First-principles data

r2SCAN+D3(BJ)-ATM run on BaCaBiBr (space group R-3m), neutral Br on the Bi site, vs. pure elements, 32 atoms/cell finished: defect formation energy = 0.75 eV
DFT-LDA run on Pb3SnSe4 (space group P-1), neutral Sn-site vacancy, vs. pure elements, 32 atoms/cell (remark: doubtful: it includes the strain energy of another functional's geometry) finished: defect formation energy = 1.67 eV
PET-OMat-S (machine-learned potential) run on Zr5TaZn4 (space group P4/mmm), neutral Ta on the Zn site (next to 6 Zn and 8 Zr), vs. pure elements, 40 atoms/cell finished: defect formation energy = 0.89 eV
PET-OMAD-S (machine-learned potential) run on In6P2As3Sb (space group Pmm2), neutral In-site vacancy (site 4 of 4), vs. pure elements, 24 atoms/cell finished: defect formation energy = 2.37 eV